Calculated properties

Fm-3m TiC(100) on I41/amd ScVO4(110) by r²SCAN+rVV10 (remark: this method failed a lab check: work of separation) → W_sep 1.19 J m-2
tetragonal CuAl2(110)/cubic InAs(110) by r²SCAN+rVV10 (remark: this method failed a lab check: work of separation) → W_sep 1.13 J m-2
Fd-3m LaRu2(111) on P63/mmc MoS2(0001) by r²SCAN+rVV10 (remark: this method failed a lab check: work of separation) → W_sep 1.33 J m-2
cubic SrHg(110)/TaN(10-11) (P-62m) by r²SCAN+rVV10 → W_sep 2.19 J m-2, smallest cross-interface atomic separation 2.42 Å, contact potential difference Φ(film) − Φ(substrate) -1.10 eV
rhombohedral BaTiO3(11-20)/α-SrTa2O6(100) by r²SCAN+rVV10 → W_sep 2.46 J m-2, smallest cross-interface atomic separation 2.13 Å, interfacial dipole -0.17 eV
cubic Ir(111)/hexagonal Y5Ge3(0001) by r²SCAN+rVV10 → W_sep 3.92 J m-2, smallest cross-interface atomic separation 2.44 Å, contact potential difference Φ(film) − Φ(substrate) 1.84 eV
cubic BeSe(110)/cubic HfO2(110) by r²SCAN+rVV10 → W_sep 1.75 J m-2, smallest cross-interface atomic separation 1.59 Å, interfacial dipole 2.98 eV
Pc Ag2ZnSiS4(010) on Pmn21 Cu2CdGeS4(010) by r²SCAN+rVV10 → W_sep 0.76 J m-2, smallest cross-interface atomic separation 2.29 Å, interfacial dipole 0.42 eV
Cu(001) in contact with Hf-ended SrHfO3(010) by r²SCAN+rVV10 (remark: this method failed a lab check: a work of adhesion's change between two substrates) → W_sep 1.29 J m-2, interfacial work of adhesion (bounded above by 2γ of the metal) 1.29 J m-2, contact angle 111 deg
orthorhombic Cr3C2(001)/trigonal Si3N4(10-10) by r²SCAN+rVV10 (remark: this method failed a lab check: work of separation) → W_sep 3.17 J m-2
Cr(110) on Mo2C(110) (ζ-Fe2N structure) by r²SCAN+rVV10 → W_sep 3.75 J m-2, interfacial work of adhesion (bounded above by 2γ of the metal) 3.75 J m-2, film–substrate separation 1.83 Å
P63/mmc GaSe(0001) on R3m MoS2(0001) by r²SCAN+rVV10 → W_sep 0.26 J m-2, smallest cross-interface atomic separation 3.54 Å, interfacial dipole -0.07 eV